compound & space group & system & theory & strain perpendicular to the (0001) plane [%] \\
\hline
Al₅InSb₆ (aluminum indium antimonide) & P31m, No. 157 & +1% biaxial strain parallel to (0001) & LDA & -0.491 \\
intermetallic AgCuAl₃ & P3m1, No. 156 & -2.4% biaxial strain parallel to (0001) & PBEsol & 2.045 \\
ordered Sn₀.₅Ge₀.₅ & R3̄m, No. 166 & -1.5% biaxial strain parallel to (0001) & PBEsol & 0.825 \\
ordered Hf₀.₅Zr₀.₅MoN₂ & P6̄m2, No. 187 & -2% biaxial strain parallel to (0001) & PBE & 1.146 \\
Hf3CN2 & P-3m1 & +1.6% biaxial strain in the (0001) plane & PBE & -1.005 \\
ordered ZnS₀.₅Se₀.₅ & P3m1, No. 156 & +1.5% biaxial strain parallel to (0001) & LDA & -0.921 \\
ordered Sc₀.₅In₀.₅N & R3̄m, No. 166 & -2.4% biaxial strain parallel to (0001) & PBEsol & 1.381 \\
ordered Mg₀.₅Cd₁.₅CuO₃ & P3m1, No. 156 & -0.8% biaxial strain parallel to (0001) & r²SCAN & 0.875 \\
AlBN2 & P3m1 & -3% biaxial strain in the (0001) plane & PBE & 0.845 \\
PtSnV₂Se₈ (platinum tin vanadium selenide) & P3m1, No. 156 & +2% biaxial strain parallel to (0001) & rev-vdW-DF2 & -2.253 \\
Ag₃AsSe₃ & R3c, No. 161 & +0.5% biaxial strain parallel to (0001) & PBEsol & -0.745 \\
BaGeF₆ (barium fluorogermanate) & R3̄m, No. 166 & +1.6% biaxial strain parallel to (0001) & PBE & -0.808 \\
HfZrCN & R3m, No. 160 & -1.5% biaxial strain parallel to (0001) & PBEsol & 0.944 \\
hcp Ag & P63/mmc & -3.6% biaxial strain in the (0001) plane & PBE & 2.936 \\
1T-niobium(IV) selenide & - & -0.5% biaxial strain parallel to (0001) & PBE+D3(BJ) & 0.260 \\
MnFeCo3Ni3 & R-3m & -1.5% biaxial strain in the (0001) plane & PBEsol & 0.673 \\